Be2MgN2 [P-3m1, #164] | diffusion Monte Carlo on cohesion (with LDA's fixed nodes, against r2SCAN+rVV10) | cohesive energy correction ΔE_coh from diffusion quantum Monte Carlo -0.31 eV/atom
NaHF2 [R-3m] | diffusion Monte Carlo on cohesion (with LDA's fixed nodes, against r2SCAN) | cohesive energy correction ΔE_coh from diffusion quantum Monte Carlo 0.03 eV/atom
arsenic(III) selenide [P-3m1, #164] | diffusion Monte Carlo on cohesion (with LDA's fixed nodes, against r2SCAN+rVV10) | cohesive energy correction ΔE_coh from diffusion quantum Monte Carlo -0.24 eV/atom
beryllium arsenide [Ia-3, #206] | diffusion Monte Carlo on cohesion (with LDA's fixed nodes, against r2SCAN+rVV10) | cohesive energy correction ΔE_coh from diffusion quantum Monte Carlo -0.40 eV/atom